Computed values

SnVS$_{4}$ (space group P3m1) (moments aligned ferromagnetically) was studied in PBE+D3(BJ), where its largest on-site spin moment equals 1.107 Bohr magnetons.